{"compound": "chalcopyrite AgGaTe2", "method": "HSE06+D3", "calculated bandgap energy [eV]": 1.38, "measured": "band gap = 1.32 eV (chalcopyrite, 298 K, direct)"}
{"compound": "rhombohedral S2W", "space_group": "R-3m, no. 166", "method": "DD-r2SCANH with spin-orbit coupling", "calculated bandgap energy [eV]": 1.74, "measured": "S2W (phase not stated): band gap = 1.35 eV (298 K, bulk)"}